{"compound": "Cr2Mo2Ti", "space_group": "Cmcm, No. 63", "method": "r2SCAN", "magnetization M [μB/atom]": 0.2}
{"compound": "K2PuSe6U2", "space_group": "C2/m, No. 12", "method": "r2SCAN+rVV10", "magnetization M [μB/atom]": 0.0}
{"compound": "Yb2Cu2O5", "space_group": "Pna21", "method": "r2SCAN", "magnetization M [μB/atom]": 0.0}
{"compound": "CuLa3Pt", "space_group": "P-1, No. 2", "method": "r2SCAN", "magnetization M [μB/atom]": 0.1}
{"compound": "Os4P12Pu", "space_group": "Im-3, No. 204", "method": "r2SCAN", "magnetization M [μB/atom]": 0.3}
{"compound": "Fe7Mn2Y3", "space_group": "R-3m, No. 166", "method": "r2SCAN", "magnetization M [μB/atom]": 1.8}
{"compound": "FeO5Sr2Y", "space_group": "Cmc21, No. 36", "method": "r2SCAN+U", "magnetization M [μB/atom]": 0.0}
{"compound": "Cl6CrCsTl2", "space_group": "P21/c, No. 14", "method": "r2SCAN+U+rVV10", "magnetization M [μB/atom]": 0.3}